Computed values

At the harmonic transition-state theory on optB88-vdW//rev-vdW-DF2 level, the reaction N2H4* → 2 NH2* on Mo/N-terminated β-Mo2N(001) (remark: the same calculation in rev-vdW-DF2 missed its lab check on barriers) shows a log10 k_f(200 °C) in s⁻¹ of 11.9, a log10 k_f(300 °C) in s⁻¹ of 12.2, a log10 k_f(400 °C) in s⁻¹ of 12.4, a lg(k_rev/s⁻¹) at 300 °C, site-normalised, unit coverages of -8.6 and a log10 of the reactive sticking coefficient at 300 °C of 0.0.

At the rev-vdW-DF2 level, the decomposition of adsorbed CNH₂ to adsorbed CNH and adsorbed H on silicon-terminated HfSi(210) (indexed with b < c < a) (remark: this method missed its lab check) shows an activation energy (E_a) relative to the adsorbed reactant state of 1.16 eV.

According to PBEsol, zinc blende GaN with Zn on 12.5% of the cation sites and Mo on 4.17% of the cation sites (stress-free, one quasi-random Ga40Zn6Mo2N48 cell) (remark: not checked against measurements) has a total energy difference with respect to the wurtzite phase of 2.1 meV per formula unit.

At the rev-vdW-DF2 level, CH₃CH₂OH(a) → CH₂CH₂OH(a) + H(a) on the Mo(110) facet shows a length of the breaking C-H bond in the transition state of 1.54 angstrom, a TS imaginary mode frequency with a frozen slab (absolute value) of 1004 cm-1, a Bader charge on the adsorbate in the transition state (net) of -0.48 e and a zero-point energy correction to the forward activation energy of -0.19 eV.

According to RPBE, Fe diffusion in the fcc Cu matrix, away from grain boundaries (remark: the same calculation in r2SCAN missed its lab check) has a diffusion barrier of the Fe_CuV_Cu pair of 0.77 eV.

According to optB86b-vdW, an anti-aligned MgCl₂-on-H-MoTe₂ bilayer in the AbA BaC registry (sites lettered from the bottom, anions in capitals, strained to a common lattice) (remark: not checked against measurements; sensitive to the choice of valence shells) has an interlayer separation measured between the facing planes of atoms of 3.417 angstrom.

According to LAK on r²SCAN geometries, an O atom (bonded to 1 In and 3 Zn at 1.98 to 2.12 Å) in amorphous InGaZnO4 of low density (4.75 g/cm³) (defect-free, quenched sample 5) (remark: such values missed their lab check; a learned potential made the glass) has a nuclear quadrupole coupling constant C_Q of ¹⁷O of -3.01 MHz.

At the HSE06-D3(BJ)//r²SCAN+rVV10 level, the reaction Ru(PhEt)(Et-chd) → Ru(PhEt)* + Et-chd (Ru(PhEt)(Et-chd) = (1-ethyl-1,4-cyclohexadiene)(ethylbenzene)ruthenium) at a full inhibitor layer of acetic acid (bound by AcOH + OH* → C2H3O2* + H2O; 3.4 per nm²), less one molecule per cell, on OH-terminated amorphous SiO₂ (4.1 OH nm⁻²) (1.45 nm² cell) (remark: not checked against measurements; crowded by its periodic images; from a constrained structure, not a true saddle; one patch of a glass that a learned potential made; the constraint may raise the top; the slab has a lower form; the true top may be higher) shows an activation energy from the adsorbed state of 2.76 eV.

According to r²SCAN+rVV10//rev-vdW-DF2, Al(C2H5)2(EtCp) adsorbed on Al/Ir-terminated IrAl(110) (remark: the same calculation in rev-vdW-DF2 missed its lab check) has an adsorption energy E_ads (negative = bound) of -3.97 eV and a formation energy referenced to solid Al and gas-phase CH₄ and H₂ of 6.97 eV.

According to r²SCAN on r²SCAN+rVV10 geometries, a C atom (bonded to 3 H and C; C-C 1.52 Å) of gaseous (2,4-dimethylpentadienyl)(ethylcyclopentadienyl)ruthenium (Ru(EtCp)(dmpd)) (isolated molecule) has a ground-state q_Bader(C) of 0.06 e and a Bader charge of C with the core hole (hole charge included) of -1.11 e.

At the optB88-vdW//rev-vdW-DF2 level, CHOH(a) → COH(a) + H(a) on the Rh(211) facet (remark: not checked against measurements) shows a reaction energy with each species adsorbed separately of -0.32 eV.

At the rev-vdW-DF2 level, CH₃C(CH)N(a) → CH₃C(C)N(a) + H(a) on the Co(0001) facet shows a length of the breaking C-H bond in the transition state of 1.70 angstrom, a TS imaginary mode frequency with a frozen slab (absolute value) of 755 cm-1, a Bader charge on the adsorbate in the transition state (net) of -1.08 e and a zero-point energy correction to the forward activation energy of -0.13 eV.